Simulation summary

When CaGe$_{2}$Rh$_{2}$ (space group P4/nmm) is calculated with hybrid DFT (HSE06) (remark: doubtful: it includes the strain energy of another functional's geometry), the formation energy is -0.9 eV per atom.
When a neutral Au-on-Zr antisite in Zr3Pt2AuAl3 (space group P31m) (54-atom cell, from the pure elements) is calculated with DFT (r2SCAN), the E$_{f}$ is 1.7 eV.
When an Ag$_{Pd}$ center (next to 6 Ca and 3 Sn) in CaPdSn (space group P31m) (1 of 9 replaced) is calculated with DFT (r2SCAN), the a is 7.448 Å, the c-axis lattice parameter is 4.221 Å, the average nearest-neighbor distance at the 9-coordinate dopant site is 3.054 Å and the relative change in volume per atom is 0.922 %.
When a Fe$_{5}$Si(0 1 0) slab (space group Cmmm) (film 17.7 angstroms in thickness) is calculated with DFT (r2SCAN), the magnetic moment is 2.1 Bohr magnetons per atom.
We ran DFT (r2SCAN) on a neutral Vac$_{Se}$ center (next to 2 Pd and 1 Sn) in a sheet of PdSe$_{4}$Sn (36-site supercell) and found that its computed width of the largest electronic gap close to E$_{F}$ is 0.281 eV and its computed ε(lowest unoccupied) − ε(highest occupied) is 0.281 eV.
We ran SevenNet-0 (machine-learned potential) on a Cu$_{Zn}$ center in orthorhombic N$_{2}$SiZn (space group Pna2$_{1}$) (1 of 8 replaced) and found that its substitutional energy is 1.6 eV.
We ran DFT (PBEsol) on LaNi$_{4}$Zn$_{2}$ (space group I4/mmm) and found that its elastic constant C$_{33}$ is 193.7 GPa, its elastic constant C$_{44}$ is 46.04 GPa, its Poisson's ratio (Hill) is 0.345, its polycrystalline longitudinal sound velocity is 4.702 km/s, its S-wave velocity of the polycrystalline material is 2.287 km/s and its θ$_{D}$^el is 318.5 K.
When the (110) face of Pb3SSeTe (space group C2/m) (12.4 Å thick layer) is calculated with PET-MAD-S 1.6 (machine-learned potential), the surface energy σ is 0.2 J m⁻².
When tI32-BaGe$_{3}$ is calculated with MACE-MPA-0 (machine-learned potential), the bulk modulus B$_{0}$ is 45 GPa.
When BC$_{3}$Ca$_{4}$Ru$_{4}$ (space group I4mm) is calculated with HISS, the computed bandgap is 0.0 eV.
We ran vdW-DF2 on an In$_{Zn}$ center (site 1 of 3) in Mg$_{2}$O$_{7}$Zn$_{5}$ (space group C2/m) (1 of 15 replaced) (remark: doubtful: it includes the strain energy of another functional's geometry) and found that its substitutional energy is 1.9 eV.
When a neutral H interstitial in La2Ir4Sn3Ge (space group P-4m2) (30-atom cell) is calculated with r2SCAN+SOC, the electronic density of states near the Fermi level (within about 0.4 eV) is 0.469 states/eV per atom.